DFT results

- ScHfZn$_{6}$ (Amm2): DFT (r2SCAN) distance between nearest zinc atoms 2.62 angstrom, d$_{NN}$(Hf–Zn) 2.79 angstrom, d$_{NN}$(Sc–Zn) 2.81 angstrom